DFT results

C14 MgZn₂, (101̄0)-oriented surface, film 8.9 angstroms in thickness by r2SCAN meta-GGA -> mean nearest-neighbour distance 2.686 Å, z_max − z_min of the slab's atomic positions 7.763 Å, minimum nearest-neighbour distance 2.469 Å
rhombohedral ZrNbC₂ (No. 166), (112̄0)-oriented surface, film 9.6 angstroms in thickness by GGA-PBEsol -> mean nearest-neighbour distance 2.168 Å, z_max − z_min of the slab's atomic positions 7.941 Å, minimum nearest-neighbour distance 2.065 Å
tetragonal rutile stannic oxide, (110)-oriented surface, film 10.2 angstroms in thickness by GGA-PBE -> mean nearest-neighbour distance 2.047 Å, z_max − z_min of the slab's atomic positions 9.486 Å, minimum nearest-neighbour distance 2.009 Å
rhombohedral ScInO₃ (No. 148), (0001)-oriented surface, film 9.6 angstroms in thickness by r2SCAN meta-GGA -> mean nearest-neighbour distance 2.065 Å, z_max − z_min of the slab's atomic positions 7.413 Å, minimum nearest-neighbour distance 1.988 Å